Computed values

When Na2Y2B2TeO10 (space group P2_1/c, no. 14) is calculated with r2SCAN, the Na-site Vzz is -1.02 ×10²¹ V/m², the asymmetry parameter of the electric field gradient at Na is 0.35, the Na quadrupolar coupling magnitude is 2.57 MHz, the highest NQR transition frequency for Na is 1.31 MHz, the Y-site Vzz is -4.07 ×10²¹ V/m² and the asymmetry parameter of the electric field gradient at Y is 0.37.
We ran r2SCAN+U+rVV10 on Rb2NiBr4Cl2 (space group I4/mmm, no. 139) and found that its Rb-site Vzz is 0.40 ×10²¹ V/m², its asymmetry parameter of the electric field gradient at Rb is 0.00, its Rb quadrupolar coupling magnitude is 1.30 MHz, its highest NQR transition frequency for Rb is 0.651 MHz, its Ni-site Vzz is 0.50 ×10²¹ V/m² and its asymmetry parameter of the electric field gradient at Ni is 0.00.
When Ba2Cu2Cd2S5 (space group C2/m, no. 12) is calculated with r2SCAN, the Ba-site Vzz is 3.05 ×10²¹ V/m², the asymmetry parameter of the electric field gradient at Ba is 0.64, the Ba quadrupolar coupling magnitude is 17.4 MHz, the highest NQR transition frequency for Ba is 9.28 MHz, the Cu-site Vzz is 10.7 ×10²¹ V/m² and the asymmetry parameter of the electric field gradient at Cu is 0.05.
We ran r2SCAN+rVV10 on SrCa2AgN (space group P4/mmm, no. 123) and found that its Sr-site Vzz is -18.6 ×10²¹ V/m², its asymmetry parameter of the electric field gradient at Sr is 0.00, its Sr quadrupolar coupling magnitude is 137 MHz, its highest NQR transition frequency for Sr is 22.9 MHz, its Ca-site Vzz is -10.7 ×10²¹ V/m² and its asymmetry parameter of the electric field gradient at Ca is 0.11.
We ran r2SCAN on Ca5Mg4In4 (space group I4/m) and found that its Mg-site Vzz is 1.14 ×10²¹ V/m², its asymmetry parameter of the electric field gradient at Mg is 0.13, its Mg quadrupolar coupling magnitude is 5.49 MHz, its highest NQR transition frequency for Mg is 1.64 MHz, its In-site Vzz is -4.83 ×10²¹ V/m² and its asymmetry parameter of the electric field gradient at In is 0.79.
When K2NaUCl6 (space group P2_1/c, no. 14) is calculated with r2SCAN+U, the K-site Vzz is -0.81 ×10²¹ V/m², the asymmetry parameter of the electric field gradient at K is 0.79, the K quadrupolar coupling magnitude is 1.19 MHz, the highest NQR transition frequency for K is 0.652 MHz, the Na-site Vzz is 0.11 ×10²¹ V/m² and the asymmetry parameter of the electric field gradient at Na is 0.59.
We ran r2SCAN on Ba4Sr5Ir (space group I4/mmm, no. 139) and found that its Ba-site Vzz is -0.31 ×10²¹ V/m², its asymmetry parameter of the electric field gradient at Ba is 0.03, its Ba quadrupolar coupling magnitude is 1.78 MHz and its highest NQR transition frequency for Ba is 0.891 MHz.
We ran r2SCAN on Sc3Pd4Sn (space group P4/mmm) and found that its Pd-site Vzz is 4.58 ×10²¹ V/m², its asymmetry parameter of the electric field gradient at Pd is 0.61, its Pd quadrupolar coupling magnitude is 73.1 MHz, its highest NQR transition frequency for Pd is 20.6 MHz, its Sn-site Vzz is 3.82 ×10²¹ V/m² and its asymmetry parameter of the electric field gradient at Sn is 0.00.
When Au13Ga2 (space group P-1, no. 2) is calculated with r2SCAN, the Ga-site Vzz is 2.59 ×10²¹ V/m², the asymmetry parameter of the electric field gradient at Ga is 0.85, the Ga quadrupolar coupling magnitude is 10.7 MHz and the highest NQR transition frequency for Ga is 5.95 MHz.
When CsAgSeBr6 (space group P312, no. 149) is calculated with r2SCAN+rVV10, the Se-site Vzz is 0.37 ×10²¹ V/m², the asymmetry parameter of the electric field gradient at Se is 0.00, the Br-site Vzz is 46.5 ×10²¹ V/m², the asymmetry parameter of the electric field gradient at Br is 0.28, the Br quadrupolar coupling magnitude is 347 MHz and the highest NQR transition frequency for Br is 176 MHz.
We ran r2SCAN on Zr2Zn16Ga (space group R3m, no. 160) and found that its Ga-site Vzz is -7.23 ×10²¹ V/m², its asymmetry parameter of the electric field gradient at Ga is 0.00, its Ga quadrupolar coupling magnitude is 29.9 MHz and its highest NQR transition frequency for Ga is 14.9 MHz.
We ran r2SCAN+rVV10 on YIn5I8 (space group C2) and found that its Y-site Vzz is 4.25 ×10²¹ V/m² and its asymmetry parameter of the electric field gradient at Y is 0.68.
We ran r2SCAN on Sc3AgAl3Sn2 (space group P-62m, no. 189) and found that its Al-site Vzz is -0.83 ×10²¹ V/m², its asymmetry parameter of the electric field gradient at Al is 0.80, its Al quadrupolar coupling magnitude is 2.95 MHz, its highest NQR transition frequency for Al is 0.807 MHz, its Sn-site Vzz is -10.4 ×10²¹ V/m² and its asymmetry parameter of the electric field gradient at Sn is 0.00.
When Pt3Se4 (space group Fd-3m) is calculated with r2SCAN, the Se-site Vzz is 2.73 ×10²¹ V/m² and the asymmetry parameter of the electric field gradient at Se is 0.00.
When LaFe2Al5 (space group Immm) is calculated with r2SCAN, the La-site Vzz is 11.1 ×10²¹ V/m², the asymmetry parameter of the electric field gradient at La is 0.08, the La quadrupolar coupling magnitude is 55.3 MHz, the highest NQR transition frequency for La is 11.8 MHz, the Fe-site Vzz is 2.59 ×10²¹ V/m² and the asymmetry parameter of the electric field gradient at Fe is 0.34.
When Sr2Pd6Ge (space group C2/m, no. 12) is calculated with r2SCAN, the Sr-site Vzz is 1.30 ×10²¹ V/m², the asymmetry parameter of the electric field gradient at Sr is 0.14, the Sr quadrupolar coupling magnitude is 9.60 MHz, the highest NQR transition frequency for Sr is 1.60 MHz, the Ge-site Vzz is -8.54 ×10²¹ V/m² and the asymmetry parameter of the electric field gradient at Ge is 0.21.